Computed values

| formula | space group | theory | remark | highest zone-center phonon [cm-1] |
|---|---|---|---|---|
| Ta3Fe intermetallic | P4/mmm, #123 | r²SCAN | without LO-TO splitting | 239 |